Calculated properties

crystal & symmetry & case & theory & remark & result \\
\hline
reaction MoH2(Cp)* → MoH(Cp)* + H* on Mo(321) & - & - & harmonic transition-state theory on r2SCAN+rVV10//rev-vdW-DF2 & the same calculation in rev-vdW-DF2 missed its lab check on barriers & 200 °C forward rate constant, log10(k/s⁻¹) 10.4; 300 °C forward rate constant, log10(k/s⁻¹) 10.9; 400 °C forward rate constant, log10(k/s⁻¹) 11.3; common logarithm of the rate constant of the back reaction in s⁻¹ per site, at 300 °C and unit coverages 9.2 \\
monoclinic HfO2 & P21/c & Nb on Hf's site next to interstitial N, charge -1, spin 1/2, about C1 symmetry, nucleus: Hf with 7 O at 2.05 to 2.24 Å, 4.09 Å from the atom with the most spin & r2SCAN on HSE06 geometries & this charge is never the stable one & spin density integrated over the atom's Voronoi cell 0.004 electrons \\